First-principles data

At the optB88-vdW//rev-vdW-DF2 level, the reaction CH2* → CH* + H* on Si-terminated MnP-type RhSi(011) (axes b < a < c) (remark: not checked against measurements) shows a ΔE_rxn (species adsorbed separately) of 0.81 eV. At the r²SCAN+rVV10 level, the reaction Al* + 3 F* + HCl(g) → Al vacancy + AlF2Cl(g) + HF(g) at a top Al atom (originally bonded to 5 F) on amorphous AlF₃ model (1.39 nm² cell) (remark: this method missed its lab check on which materials etch; one site of one small amorphous model) shows a ΔE_rxn per atom removed (overall reaction) of 4.60 eV. According to PBEsol ΔSCF on r²SCAN+rVV10 geometries, a C atom (bonded to 2 H and C, and to O of the surface) of intact adsorbed C2H4 on amorphous InGaZnO4 with 6.9 OH per nm² (coverage 0.86 per nm²) (remark: not checked against measurements; one small patch, and a learned potential made the glass; the surface is metastable, as it has a lower form; a bond of the surface opens) has a C 1s core-electron binding energy shift (ΔCEBE) relative to C bound to 2 H and C in an isolated C₂H₄ molecule of 0.11 eV. According to TASK on r²SCAN+rVV10 geometries, a short-circuited TiN(111)/Hf₀.₅Zr₀.₅O₂(001)/TiN(111) capacitor with a polar Pca2_1 film and Ti-terminated electrodes (8 cation planes thick, ordered alloy, rock-salt TiN strained to fit the film, abrupt single-domain model, polarization counted from cubic fluorite, with 1/2 F added for each outermost cation at its top interface, polarized away from the top interface) (remark: not checked against measurements) has an out-of-plane electric field in the film (negative when opposite to the polarization) of -0.6 MV/cm.